Computed values

Task: estimate the r²SCAN+rVV10 result for 45SnO₂·23ZnO·21GeO₂·11SiO₂ glass (remark: a learned potential made the glass; this method failed its lab check; its conductivities tend to be low).
Answer: Allen-Feldman thermal conductivity at 300 K 0.673 W/(m K) and thermal diffusivity at 300 K 0.288 mm²/s

Task: estimate the r²SCAN+rVV10 result for SiO₀.₁₃₈N₁.₂₄₁ glass (remark: a learned potential made the glass; this method failed its lab check; its conductivities tend to be low).
Answer: Allen-Feldman thermal conductivity at 300 K 1.46 W/(m K) and thermal diffusivity at 300 K 0.709 mm²/s

Task: estimate the r²SCAN+rVV10 result for 26.9Y₂O₃·46.2SiO₂·15.4B₂O₃·11.5Al₂O₃ glass (remark: a learned potential made the glass; this method failed its lab check; its conductivities tend to be low).
Answer: Allen-Feldman thermal conductivity at 300 K 0.738 W/(m K) and thermal diffusivity at 300 K 0.348 mm²/s

Q: What does r²SCAN+rVV10 give for amorphous C90H10 at 2.588 g/cm³ (remark: a learned potential made the glass; this method failed its lab check; its conductivities tend to be low)?
A: The Allen-Feldman thermal conductivity at 300 K is 1.88 W/(m K) and the thermal diffusivity at 300 K is 0.984 mm²/s.

Task: estimate the r²SCAN+rVV10 result for Ge₃₇Se₁₃S₅₀ glass (remark: a learned potential made the glass; this method failed its lab check; its conductivities tend to be low).
Answer: Allen-Feldman thermal conductivity at 300 K 0.214 W/(m K) and thermal diffusivity at 300 K 0.154 mm²/s

Q: What does r²SCAN+rVV10 give for Si₆₂H₃₈ glass (at.%, 1.868 g/cc) (remark: a learned potential made the glass; this method failed its lab check; its conductivities tend to be low)?
A: The Allen-Feldman thermal conductivity at 300 K is 0.484 W/(m K) and the thermal diffusivity at 300 K is 0.292 mm²/s.

Task: estimate the r²SCAN+rVV10 result for (ZnO)₀.₇₁₈(In₂O₃)₀.₂₈₂ glass (remark: a learned potential made the glass; this method failed its lab check; its conductivities tend to be low).
Answer: Allen-Feldman thermal conductivity at 300 K 0.778 W/(m K) and thermal diffusivity at 300 K 0.298 mm²/s

Q: What does r²SCAN+rVV10 give for amorphous C63H18Si13N6 at 2.643 g/cm³ (remark: a learned potential made the glass; the glass is under strong stress; this method failed its lab check; its conductivities tend to be low)?
A: The Allen-Feldman thermal conductivity at 300 K is 1.35 W/(m K) and the thermal diffusivity at 300 K is 0.665 mm²/s.

Task: estimate the r²SCAN+rVV10 result for Ga₂₈Se₇₂ glass (remark: a learned potential made the glass; this method failed its lab check; its conductivities tend to be low).
Answer: Allen-Feldman thermal conductivity at 300 K 0.171 W/(m K) and thermal diffusivity at 300 K 0.121 mm²/s

Task: estimate the r²SCAN+rVV10 result for Ge₄₀As₁₀Te₄₃S₇ glass (remark: a learned potential made the glass; this method failed its lab check; its conductivities tend to be low).
Answer: Allen-Feldman thermal conductivity at 300 K 0.150 W/(m K) and thermal diffusivity at 300 K 0.114 mm²/s

Q: What does r²SCAN+rVV10 give for amorphous Ge39Te61 (remark: a learned potential made the glass; this method failed its lab check; its conductivities tend to be low)?
A: The Allen-Feldman thermal conductivity at 300 K is 0.155 W/(m K) and the thermal diffusivity at 300 K is 0.123 mm²/s.

Q: What does r²SCAN+rVV10 give for 65Ta₂O₅·35Sc₂O₃ glass (remark: a learned potential made the glass; this method failed its lab check; its conductivities tend to be low)?
A: The Allen-Feldman thermal conductivity at 300 K is 0.807 W/(m K) and the thermal diffusivity at 300 K is 0.342 mm²/s.

Q: What does r²SCAN+rVV10 give for 60.2Ta₂O₅·25Al₂O₃·14.8TiO₂ glass (remark: a learned potential made the glass; this method failed its lab check; its conductivities tend to be low)?
A: The Allen-Feldman thermal conductivity at 300 K is 0.723 W/(m K) and the thermal diffusivity at 300 K is 0.319 mm²/s.

Q: What does r²SCAN+rVV10 give for 50.4In₂O₃·26.5Al₂O₃·23ZrO₂ glass (remark: a learned potential made the glass; this method failed its lab check; its conductivities tend to be low)?
A: The Allen-Feldman thermal conductivity at 300 K is 0.825 W/(m K) and the thermal diffusivity at 300 K is 0.333 mm²/s.

Q: What does r²SCAN+rVV10 give for 74.4SiO₂·11.1La₂O₃·14.4ZrO₂ glass (remark: a learned potential made the glass; this method failed its lab check; its conductivities tend to be low)?
A: The Allen-Feldman thermal conductivity at 300 K is 0.679 W/(m K) and the thermal diffusivity at 300 K is 0.354 mm²/s.

Q: What does r²SCAN+rVV10 give for (In₂O₃)₀.₂₆₆(ZnO)₀.₄₁₈(SnO₂)₀.₃₁₆ glass (remark: a learned potential made the glass; this method failed its lab check; its conductivities tend to be low)?
A: The Allen-Feldman thermal conductivity at 300 K is 0.803 W/(m K) and the thermal diffusivity at 300 K is 0.313 mm²/s.

Task: estimate the r²SCAN+rVV10 result for amorphous Si66Ca34 oxide (remark: a learned potential made the glass; this method failed its lab check; its conductivities tend to be low).
Answer: Allen-Feldman thermal conductivity at 300 K 0.817 W/(m K) and thermal diffusivity at 300 K 0.418 mm²/s

Task: estimate the r²SCAN+rVV10 result for 49.3La₂O₃·50.7ZrO₂ glass (remark: a learned potential made the glass; this method failed its lab check; its conductivities tend to be low).
Answer: Allen-Feldman thermal conductivity at 300 K 0.773 W/(m K) and thermal diffusivity at 300 K 0.351 mm²/s

Task: estimate the r²SCAN+rVV10 result for 60SnO₂·28.9MgO·11.1Ga₂O₃ glass (remark: a learned potential made the glass; this method failed its lab check; its conductivities tend to be low).
Answer: Allen-Feldman thermal conductivity at 300 K 0.868 W/(m K) and thermal diffusivity at 300 K 0.343 mm²/s

Q: What does r²SCAN+rVV10 give for Si₀.₆₆Ba₀.₁₈Al₀.₁₆O₀.₅₅₁N₀.₇₉₃ glass (remark: a learned potential made the glass; this method failed its lab check; its conductivities tend to be low)?
A: The Allen-Feldman thermal conductivity at 300 K is 0.833 W/(m K) and the thermal diffusivity at 300 K is 0.439 mm²/s.

Task: estimate the r²SCAN+rVV10 result for Si₀.₇₈La₀.₂₂O₁.₄₇N₀.₂₈ glass (remark: a learned potential made the glass; this method failed its lab check; its conductivities tend to be low).
Answer: Allen-Feldman thermal conductivity at 300 K 0.732 W/(m K) and thermal diffusivity at 300 K 0.386 mm²/s

Q: What does r²SCAN+rVV10 give for 65.9ZnO·13.6Ga₂O₃·20.5MgO glass (remark: a learned potential made the glass; this method failed its lab check; its conductivities tend to be low)?
A: The Allen-Feldman thermal conductivity at 300 K is 0.810 W/(m K) and the thermal diffusivity at 300 K is 0.301 mm²/s.

Q: What does r²SCAN+rVV10 give for 82.4HfO₂·13.5Al₂O₃·4.1Ta₂O₅ glass (remark: a learned potential made the glass; this method failed its lab check; its conductivities tend to be low)?
A: The Allen-Feldman thermal conductivity at 300 K is 0.817 W/(m K) and the thermal diffusivity at 300 K is 0.329 mm²/s.

Q: What does r²SCAN+rVV10 give for Ge₄₅Te₁₆Se₃₉ glass (remark: a learned potential made the glass; this method failed its lab check; its conductivities tend to be low)?
A: The Allen-Feldman thermal conductivity at 300 K is 0.173 W/(m K) and the thermal diffusivity at 300 K is 0.125 mm²/s.